DFT results

amorphous SiO2 with 2.1 OSiMe3 and 2.1 OH per nm², band of the symmetric Si-O stretch of OH bonded to Si (mixed with the bend of OH bonded to Si; one mode per cell), 1.5 nm² cell / r2SCAN+rVV10 (remark: such values missed their lab check in r2SCAN+rVV10; one small patch, and a learned potential made the glass) / harmonic wavenumber: 949 cm-1
clean Ru(0001), band of the rock of CH3 bonded to Ru and Si (the 2nd highest in wavenumber of 3 such; one mode per cell) at the reacting site before the step SiMe3* → SiMe2* + Me* (earlier: SiMe3(NMe2) dissociates at its bond to NMe2), 1.0 nm² cell / r2SCAN+rVV10 (remark: such values missed their lab check in r2SCAN+rVV10) / harmonic wavenumber: 769 cm-1
otherwise Cl-covered Si(001)-2×1, band of the Si-H stretch of SiH bonded to two Cl and Si (one mode per cell) at the reacting site after the step SiHCl3(g) → SiHCl2* + Cl* (at the two atoms of one dimer (bare Si and bare Si)), 2.4 nm² cell / DFT-PBEsol (remark: the product may have lower forms) / harmonic wavenumber: 2159 cm-1
β-Si3N4(0001) with 6.0 NH2 and 6.0 NH per nm², band of the skeletal bend at Si bonded to C, N and two O (mixed with the skeletal bend at C bonded to two C and Si; skeletal bend at CH bonded to two C; the 2nd highest in wavenumber of 3 such; one mode per cell) at the reacting site after the step N-H* + SiPh(OMe)3 → N-SiPh(OMe)2* + MeOH, 1.5 nm² cell / DFT-PBEsol (remark: such values missed their lab check in r2SCAN+rVV10; the product may have lower forms; less sure, as it couples to atoms that were held) / harmonic wavenumber: 476 cm-1
hydroxylated α-Al<sub>2</sub>O<sub>3</sub>(0001) (15.3 bridging OH/nm²), band of the bend of OH bonded to two Al and Zn (the 3rd highest in wavenumber of 3 such; 2 modes per cell) at the reacting site after the step O-SiMe3* + ZnEt2 → O-ZnEt* + SiMe3Et (earlier: SiMe3(NMe2) binds at O-H and loses NMe2 as HNMe2), 1.4 nm² cell / r2SCAN+rVV10 (remark: such values missed their lab check in r2SCAN+rVV10; the product may have lower forms) / harmonic wavenumber (intensity-weighted mean): 882 cm-1 / harmonic wavenumber with D in place of H: 690 cm-1
bare Ir(111), band of the skeletal bend at C bonded to Co, Ir and O (mixed with the symmetric Co-C stretch of CH bonded to two C and Co; skeletal bend at Ir bonded to C, Co and 9 Ir; the 3rd highest in wavenumber of 3 such; one mode per cell) at the reacting site after the step CoCp(CO)2 → Co(C5H5)(CO)* + CO*, 1.0 nm² cell / rev-vdW-DF2 (remark: such values missed their lab check in r2SCAN+rVV10; the product may have lower forms) / harmonic wavenumber: 401 cm-1
hexagonal gallium nitride, In–Mg complex (In<sub>Ga</sub>–Mg<sub>Ga</sub>), charge -1, Cs symmetry, local vibrational mode: the 3rd highest of 3, in a phonon gap / RPBE at r2SCAN's lattice (remark: its lab check passed, but had no case like this) / harmonic wavenumber: 357 cm-1
OH/H-terminated GaAs(110) (one OH on each surface Ga, one H on each surface As), band of the antisymmetric deformation of CH3 bonded to Si (6 modes per cell) at the reacting site after the step O-H* + SiMe3(NMe2) → O-SiMe3* + HNMe2, 1.4 nm² cell / rev-vdW-DF2 (remark: the product may have lower forms) / harmonic wavenumber (intensity-weighted mean): 1411 cm-1
hydroxylated monoclinic HfO2(-111), with 2.3 terminal OH and 2.3 bridging OH per nm², band of the twist of CH2 bonded to Al and C (mixed with the rock of CH3 bonded to C; one mode per cell) at the reacting site after the step O-H* + AlEt3 → O-AlEt2* + C2H6, 1.3 nm² cell / rev-vdW-DF2 (remark: such values missed their lab check in r2SCAN+rVV10; the product may have lower forms) / harmonic wavenumber: 1214 cm-1
sphalerite zinc telluride, vacancy–H complex (Vac<sub>Zn</sub>–H<sub>i</sub>), charge -1, C3v symmetry, local vibrational mode: the highest of 2, mainly a stretch of Te-H / RPBE at r2SCAN's lattice / harmonic wavenumber (64-site cell, one k-point): 1896 cm-1